Computed values

Compound	Symmetry	Case	Method	Remark	Result
reaction Rh(C2H4)2Cp(g) + 5/4 chd(g) → Rh(s) + 25/12 C6H6(g) + 2 C2H4(g) + 5/4 H2(g)	-	chd: 1,3-cyclohexadiene	r2SCAN+rVV10//rev-vdW-DF2	this method missed its lab check, putting depositions too far uphill	electronic contribution to the reaction energy -0.39 eV; free energy of reaction, ΔGr, at 200 °C and a partial pressure of 1 bar for each gas -2.67 eV; free energy of reaction, ΔGr, at 300 °C and a partial pressure of 1 bar for each gas -3.08 eV; free energy of reaction, ΔGr, at 400 °C and a partial pressure of 1 bar for each gas -3.49 eV
non-crystalline InGaZnO4 formed by cooling at 3 kelvin per picosecond	-	O atom (bonded to 1 In and 3 Zn at 2.03 to 2.33 Å), defect-free, quenched sample 5	LAK on r2SCAN geometries	such values missed their lab check; a learned potential made the glass	C_Q(¹⁷O) -2.13 MHz
in-layer W interstitial in free-standing 2H Janus WSSe monolayer	-	-	r2SCAN+rVV10 + spin-orbit coupling	the same atoms are lower as another defect; such values missed their lab check	(0/+) thermodynamic transition level above the valence band edge -0.12 eV; (0/+) thermodynamic transition level below the conduction band edge 1.70 eV; defect level ε(+1/0) with respect to the vacuum level -5.55 eV
(0001)-oriented beta-Si3N4 with surface concentrations of 6.0 NH2/nm2 and 6.0 NH/nm2	-	reaction N-SiH3* + NH2 → N-SiH2* + NH3 (hydrogen abstraction by a radical; following N-H* + SiH3(NiPr2) → N-SiH3* + HNiPr2; the grafted Si is bonded to one NH of the surface), 1.50 nm² cell	RPBE//r2SCAN+rVV10	not checked against measurements; no other adsorption site was searched	adsorption energy prior to reaction (negative values indicate binding) 0.02 eV
MoP	P-6m2	(10-11) top surface, current along [-12-10], single crystal with fully diffuse surfaces	r2SCAN + a Boltzmann size-effect model	not checked against measurements; its bulk resistivity comes from a calculation that missed its lab check	resistivity of a 5 nm wide square wire at 295 K 35.8 uOhm cm; resistivity of a 10 nm wide square wire at 295 K 24.1 uOhm cm; resistivity of a 20 nm wide square wire at 295 K 18.1 uOhm cm
reaction Ru(cod)(CO)3(g) + 8 O2(g) → Ru(s) + 8 CO2(g) + 3 CO(g) + 6 H2(g)	-	cod: 1,5-cyclooctadiene	ωB97M(2) with measured sublimation enthalpies	the same calculation in ωB97M-V missed its lab check	change in enthalpy on reaction, ΔH, at 298 K -31.08 eV
vacuum-separated Hf0.5Zr0.5O2 (010) slab containing 6 cation layers and constructed from the monoclinic structure (space group P21/c)	-	Hf and Zr in alternate planes, with 3 H2O taken up on each face per 27 Å² cell	one-shot HSE06 on r2SCAN+rVV10 orbitals and geometries	the same calculation in r2SCAN+rVV10 missed its lab check	surface energy (mean of both faces, relative to the crystal and free H2O at 0 K) -0.39 J m-2; binding energy per adsorbed H2O relative to the pristine film (negative for favorable binding) -0.967 eV
H3PO4-mediated Si–O bond hydrolysis in Si(OH)F2–OSi(OH)3 (SiO2 cluster model) in water	-	3 further explicit waters, etchant at 1 mol/L, associative path	LC-ωPBE-D3(BJ)/SMD//B3LYP-D4	this method missed its lab check	complexation free energy at 25 °C (reactant complex minus separated reactants) 4.5 kJ/mol; relative Gibbs energy of TS1 (Si-O formation, 25 °C, separated reactants taken as zero) 34.2 kJ/mol; Gibbs free energy at 25 °C of adduct intermediate Int1 referenced to the infinitely separated reactants 13.8 kJ/mol; ΔG‡(TS2, H transfer) measured from the separated reactants at 25 °C 25.2 kJ/mol; relative Gibbs energy of the adduct INT2 (25 °C, separated reactants as zero) 24.8 kJ/mol; Gibbs free energy of the third intermediate (adduct) relative to the separated reactants at 25 °C 46.5 kJ/mol
oxygen vacancy in 1:1:2 amorphous In-Ga-Zn oxide (In:Ga:Zn cation ratio)	-	162-atom sample no. 4	HSE06 + transition-state theory with r2SCAN prefactors	a learned potential made the glass; not checked against measurements; corrected for the glass's own relaxation	activation energy Ea for diffusion of the defect with charge +2 between 100 and 400 °C 0.95 eV; log₁₀(D₀ / cm² s⁻¹) for charge state +2, 100–400 °C -2.6
one Ni atom adsorbed on 4% biaxially tensile-strained free-standing pristine graphene	-	-	r2SCAN+rVV10	not checked against measurements	penetration barrier through the sheet from the landing site 4.77 eV
gaseous HfCl4(PMe3)	-	name: tetrachloro(trimethylphosphine)hafnium	binary-encounter-Bethe (BEB) theory on Hartree-Fock orbitals with an ωB97M-V threshold	not checked against measurements; Hartree-Fock's electronic state may differ from DFT's	electron collisional ionisation rate coefficient in a Maxwellian plasma with kT_e = 2 eV 4.5e-16 m³/s; electron collisional ionisation rate coefficient in a Maxwellian plasma with kT_e = 3 eV 4.3e-15 m³/s; electron collisional ionisation rate coefficient in a Maxwellian plasma with kT_e = 5 eV 3.2e-14 m³/s; electron collisional ionisation rate coefficient in a Maxwellian plasma with kT_e = 10 eV 1.8e-13 m³/s
an extra Cu atom in amorphous Al2SiO5	-	charge +1, mean over cells	r2SCAN	not checked against measurements; a learned potential made the glass	effective migration barrier over 10 Å, measured from the lowest site 1.40 eV
gas-phase reaction Si(NEt2)(OMe)3 → Si(NHEt)(OMe)3 + C2H4	-	-	transition-state theory on CCSD(T)//PBE0-D3(BJ)	not checked against measurements	log10 of the high-pressure-limit rate constant in s⁻¹ at 200 °C -18.9; log10 of the high-pressure-limit rate constant in s⁻¹ at 300 °C -13.3; log10 of the high-pressure-limit rate constant in s⁻¹ at 400 °C -9.3
rock salt ZnO with Sr on 4.17% of the cation sites	-	stress-free, one quasi-random Zn46Sr2O48 cell	r2SCAN+rVV10	-	mean Bader charge on Zn atoms 1.33 e; mean Bader charge on Sr atoms 1.52 e; mean Bader charge on O atoms -1.33 e
rocksalt MgO with 4 Mg replaced by Be in a supercell of 16 formula units	-	one quasi-random cell, (111) film at -2% biaxial strain, space group P1, pseudocubic axes a ≤ b ≤ c, single domain at 0 K and fixed strain	PBEsol	not checked against measurements; for one orientation of the dopants; r2SCAN+rVV10 misses the rise in permittivity seen in real (Be,Mg)O films	cross-plane relative permittivity εr from the D–E chord between ±1 MV/cm 10.7; induced out-of-plane polarisation at a field of 1 MV/cm, in the stiffer sense 0.86 μC cm⁻²; capacitive energy density at 1 MV/cm (E ⊥ film plane, stiffer bias direction) 0.42 J/cm³
reaction HfBr* → Hf* + Br* on Si-terminated HfSi(210) (axes b < c < a)	-	-	RPBE//rev-vdW-DF2	-	barrier height from the adsorbed reactant to the transition state 1.07 eV
hydroxylated m-ZrO2(-111) surface (4.5 bridging OH/nm²)	-	Hf(NO3)4 adsorbed, 1.33 nm² cell	transition-state theory on rev-vdW-DF2//r2SCAN+rVV10	not checked against measurements; includes a rearrangement of the surface; the adsorbed molecule has a nearly broken bond	Arrhenius E_des for intact molecular desorption at 250 °C 3.02 eV; log10(k_des/s⁻¹) for molecular desorption at 150 °C -16.1; log10(k_des/s⁻¹) for molecular desorption at 250 °C -9.2; log10(k_des/s⁻¹) for molecular desorption at 350 °C -4.6; log10(k_des/s⁻¹) for molecular desorption at 450 °C -1.2
adsorbate-free Co(0001)	-	surface Co atom (bonded to 9 Co, and to Br of the adsorbate; 0.1 Å above the adsorbate-free surface's top heavy atom; one of 3 alike) beside reacted HBr (split into Br (on Co) and H (on Co)), coverage 1.19 per nm²	RPBE ΔSCF on r2SCAN+rVV10 geometries	other products may be lower; about the mean of a spin-split line	Co 2p3/2 BE shift from the substrate signal -0.20 eV
baddeleyite-type HfO2	-	Hf-site Al, net spin 2 μB at charge +1 and 1 μB at charge 0	DD-r2SCAN	the same atoms are lower as another defect; such values missed their lab check	photon energy of vertical emission on electron capture at charge +1, if radiative 4.31 eV
2H-MoS2	P63/mmc, no. 194	defect pair of S-site P and a H interstitial, 2H polytype, at the measured lattice, charge 0, atom: P with 1 H at 1.40 Å, 3 Mo at 2.37 Å and 1 S at 2.96 Å, part of the defect	PBEsol ΔSCF on r2SCAN geometries	such values missed their lab check, which had only other elements	P 2p binding energy minus that of phosphorus substituting for sulfur in charge state -1 1.46 eV
Si–C scission (cluster: Si(OH)3-CH3, model for: low-k OSG, etchant: aq. OH⁻)	-	3 further explicit waters, etchant at 1 mol/L, associative path	DLPNO-CCSD(T)/CBS//B3LYP-D4 plus ωB97M-V/SMD solvation	this method missed its lab check; the change with temperature is unreliable	log10 k (Eyring, per bond, k in s⁻¹, 80 °C, 1 M etchant) -7.2
B substituting for one Si atom at a depth of 5.1 Å in Si/Ti-terminated Ti5Si3(0001)	-	-	RPBE on rescaled rev-vdW-DF2 geometries	the same calculation in rev-vdW-DF2 missed its lab check on pure metals	substitution energy E_sub with BH3 gas minus 3/2 H2 as the B reservoir and solid Si as the Si reservoir 0.40 eV
gas-phase reaction V(NMe2)4 + HF → VF(NMe2)3 + HNMe2	-	-	transition-state theory on r2SCAN-D4//PBE0-D3(BJ)	not checked against measurements; the reactants first form a complex; the barrier from the reactants' complex may be much higher; at the collision or kT/h limit	log10 of the pseudo-first-order rate constant in s⁻¹ at 100 Pa of co-reactant and 200 °C 6.9
aqueous half-reaction [RuF3(OH)2(H2O)]⁻ + H⁺ + e⁻ ⇌ [RuF3(OH)(H2O)2]⁻	-	-	ωB97M-V/C-PCM//B3LYP-D4 with no outer waters	the same calculation in ωB97M-V/SMD missed its lab check	standard electrode potential relative to the standard hydrogen electrode (SHE) 0.64 V